{"formula": "CoAs2O6", "sg": "P-31m", "case": "(10-11) surface, 6.1 Å film", "xc": "HISS", "remark": "not the ground state", "CBM depth below vacuum [eV]": 4.40}
{"formula": "rhombohedral ZrV₃C₄", "sg": "R-3m, rhombohedral", "case": "boron substitutional on carbon (next to 6 V), site fraction 1/16", "xc": "DFT (PBEsol)", "density of electronic states g(E) within roughly 0.4 eV on either side of the Fermi level [states/eV per atom]": 0.439}
{"formula": "orthorhombic TiSnS₄ (110)", "sg": "Imma, orthorhombic", "case": "5.0 Å slab", "xc": "hybrid DFT (HSE06)", "calculated band gap Eg [eV]": 1.83}
{"formula": "monoclinic NbW₂MoS₈", "sg": "Pm, monoclinic", "case": "two-dimensional structure, 2-layer", "xc": "r2SCAN+D3(BJ)", "cleavage energy [J/m2]": 0.52}
{"formula": "rhombohedral BaPd₂Al", "sg": "R-3m, rhombohedral", "case": "neutral palladium-on-aluminum antisite defect, 52-atom cell, chemical potentials of the pure elements", "xc": "hybrid DFT (HSE06)", "remark": "doubtful: it includes the strain energy of another functional's geometry", "E_form [eV]": 0.85}
{"formula": "ZrSnO4", "sg": "C2/c", "case": "(010) surface, 10.6 Å film", "xc": "DFT-LDA", "ionization energy [eV]": 8.00}
{"formula": "monoclinic Mg₃ZnIn", "sg": "C2/m, monoclinic", "xc": "DFT (r2SCAN)", "unit-cell parameter a [Å]": 10.04, "lattice parameter b [Å]": 4.428, "c-axis lattice parameter [Å]": 9.328}
{"formula": "ZrSnS3Se", "sg": "Cm", "case": "neutral Se-on-S antisite (site 1 of 3), 36-atom cell, from the pure elements", "xc": "rVV10", "E_form [eV]": 0.37}
{"formula": "hexagonal vanadium monosulfide", "sg": "P-6m2, hexagonal", "case": "neutral hydrogen interstitial, supercell of 36 atoms", "xc": "DFT (r2SCAN)", "density of electronic states g(E) within roughly 0.4 eV on either side of the Fermi level [states/eV per atom]": 0.666}
{"formula": "FeSi-type ruthenium monosilicide", "case": "platinum substitutional on silicon, site fraction 1/16", "xc": "PET-OMAD-S (machine-learned potential)", "substitutional energy [eV]": 3.04}
{"formula": "tetragonal Fe₅Al₃B₂", "sg": "P4/mbm, tetragonal", "case": "neutral iron vacancy defect (4-fold site), supercell of 40 atoms", "xc": "DFT (PBEsol)", "density of electronic states g(E) within roughly 0.4 eV on either side of the Fermi level [states/eV per atom]": 0.897, "spin polarization near the Fermi level [%]": -50.19, "total spin moment per cell [μ_B]": 13.32, "largest on-site spin moment [μ_B]": 1.020}
{"formula": "rhombohedral TiTa₂NbMo₄", "sg": "R-3m, rhombohedral", "xc": "hybrid DFT (HSE06)", "remark": "doubtful: it includes the strain energy of another functional's geometry", "enthalpy of formation [eV atom⁻¹]": -0.12}
{"formula": "NbPt3S8", "sg": "P-3m1", "xc": "HSE06+D3(BJ)", "remark": "doubtful: the cell and its end members may not have kept one structure", "mixing energy relative to PtS₂ and NbS₂ in the P-3m1 structure [meV/atom]": 132.2}
{"formula": "hexagonal Ti₄InSbN₂ (11-20)", "sg": "P-6m2, hexagonal", "case": "7.9 Å slab", "xc": "hybrid DFT (HSE06)", "calculated band gap Eg [eV]": 0.00}
{"formula": "orthorhombic Al₄NP₂As", "sg": "Pmm2, orthorhombic", "case": "germanium substitutional on aluminum (site 2 of 4), site fraction 1/16", "xc": "BEEF-vdW", "calculated largest gap near EF [eV]": 0.654, "calculated energy gap between occupied and unoccupied states [eV]": 0.000}
{"formula": "Sc3Ni8In", "sg": "R3m", "case": "Ga substituting for In, 1 in 4", "xc": "DFT (r2SCAN)", "substitutional energy [eV]": -0.11}
{"formula": "Li3TaO4", "sg": "P2/c", "case": "neutral Li vacancy (site 6 of 6), 48-atom cell", "xc": "DFT (PBEsol)", "total spin moment per cell [μ_B]": 0.990, "largest on-site spin moment [μ_B]": 0.138}
{"formula": "monoclinic ZrPS", "sg": "C2/m, monoclinic", "case": "tellurium substitutional on sulfur, site fraction 1/10", "xc": "DFT (PBEsol)", "substitutional energy [eV]": 1.90}
{"formula": "hexagonal MgLaCu (10-10)", "sg": "P-62m, hexagonal", "case": "19.8 Å slab", "xc": "DFT (r2SCAN)", "E_vac − EF [eV]": 2.83}
{"formula": "tetragonal SrMg₂Zn₂", "sg": "I4/mmm, tetragonal", "xc": "PET-MAD-S 1.6 (machine-learned potential)", "V/N [Å³/atom]": 23.9}
{"formula": "Hf5ZrN5", "sg": "C2/m", "case": "neutral Hf vacancy (site 3 of 3), 33-atom cell, from the pure elements", "xc": "vdW-DF2", "remark": "doubtful: it includes the strain energy of another functional's geometry", "E_form [eV]": 1.55}
{"formula": "hexagonal CsYbS₂", "sg": "P6₃/mmc, hexagonal", "case": "selenium substitutional on sulfur, site fraction 1/16", "xc": "optB86b-vdW", "remark": "doubtful: it includes the strain energy of another functional's geometry", "substitutional energy [eV]": 0.58}
{"formula": "NaPdTl2F6", "sg": "I4/mmm", "case": "Ge substituting for Tl, 1 in 6", "xc": "TM", "remark": "doubtful: the average over energy may be far from the value at the Fermi level itself, and can even change the other way", "density of electronic states g(E) within roughly 0.4 eV on either side of the Fermi level [states/eV per atom]": 0.219}
{"formula": "triclinic TaNb₅AsP₅", "sg": "P1, triclinic", "case": "neutral phosphorus vacancy defect (site 2 of 5), supercell of 48 atoms", "xc": "DFT (r2SCAN)", "calculated energy gap between occupied and unoccupied states [eV]": 0.000}
{"formula": "Zr2NiSi2", "sg": "C2/m", "case": "(010) surface, 7.7 Å film", "xc": "DFT (r2SCAN)", "calculated band gap Eg [eV]": 0.00}
{"formula": "Ta3W5", "sg": "P4/mmm", "case": "(110) surface, 4.5 Å film", "xc": "hybrid DFT (HSE06)", "E_vac − EF [eV]": 4.77}
{"formula": "WIr2Al", "sg": "P4/mmm", "xc": "hybrid DFT (HSE06)", "bulk modulus K [GPa]": 314}
{"formula": "tetragonal CuIn₃As₂Te₂", "sg": "P-4m2, tetragonal", "case": "mercury substitutional on copper, site fraction 1/4", "xc": "r2SCAN+rVV10", "remark": "doubtful", "substitutional energy [eV]": 0.49}
{"formula": "orthorhombic indium sulfide", "sg": "Fddd, orthorhombic", "case": "neutral indium vacancy defect (site 1 of 2), supercell of 40 atoms", "xc": "r2SCAN+D4", "total spin moment per cell [μ_B]": 3, "largest on-site spin moment [μ_B]": 0.569}
{"formula": "calcite-type ytterbium borate", "case": "aluminum substitutional on boron, site fraction 1/8", "xc": "hybrid DFT (HSE06)", "remark": "4f levels left out", "calculated largest gap near EF [eV]": 6.875, "calculated energy gap between occupied and unoccupied states [eV]": 6.875}
{"formula": "KBiTe2", "sg": "R-3m", "xc": "hybrid DFT (HSE06)", "unit-cell parameter a [Å]": 4.548, "c-axis lattice parameter [Å]": 24.84, "mass per unit volume [g/cm3]": 5.635, "⟨dNN⟩ [Å]": 3.252, "shortest interatomic contact [Å]": 3.151}
{"formula": "monoclinic InGa₂PSb₂ (010)", "sg": "Cm, monoclinic", "case": "4.2 Å slab", "xc": "DFT-LDA", "remark": "doubtful: it includes the strain energy of another functional's geometry", "surface formation energy [J/m2]": 0.55}